Compound, Space group, Case, Method, Volume [Å^3/atom]
Y3Au3Ag3Al2Ga, "Imm2, #44", uniaxial [001] strain of +3.6%, PET-MAD-S 1.6 (machine-learned potential), 19.8
VW2, I4/mmm, -, HISS, 14.7